First-principles data

At the DFT-PBEsol level, Va_Si-mediated S_Si diffusion in 4H-carborundum (path: the lowest for long-range travel within one plane, charge -2) (remark: a rival form or path lies close; not checked against measurements) shows a ΔP_min, lowest principal value of the transition-state elastic dipole tensor less the orientational average of the ground-state one (P > 0 for expansion) of -6.1 eV, a middle principal value of the elastic dipole difference between the transition state and the orientational average of the ground state, positive for expansion of -2.6 eV and a maximum eigenvalue of the elastic dipole difference P_saddle − ⟨P_gs⟩, with ⟨ ⟩ the average over orientations (positive = expansive) of 15.0 eV.